First-principles data

When Ce$_{2}$NiS$_{4}$ (space group P2$_{1}$/m, no. 11) is calculated with DFT (r2SCAN), the free-carrier plasma frequency is 1.88 eV, the v$_{F}$,rms is 1.93 ×10⁵ m/s, the product of resistivity and mean free path is 54.4 ×10⁻¹⁶ Ω m², the minimum plasma frequency is 0.24 eV, the maximum plasma frequency is 3.24 eV and the resistivity–mean free path product along the best axis is 20.2 ×10⁻¹⁶ Ω m².

We ran r²SCAN+SOC on KNa2AlH6 (space group R3) and found that its valence-band spin splitting Δ$_{v}$ is 4 meV and its SOC-induced conduction-band spin splitting is 0.00 meV.